Compound & System & Functional & Remark & Electronic energy of the quartet relative to the doublet [eV] \\
\hline
gaseous RhMeCl2⁺ & doublet, cation of: dichloro(methyl)rhodium & r2SCAN-D4//ωB97X-D3(BJ) & a ground state's spin is unsure & -0.15 \\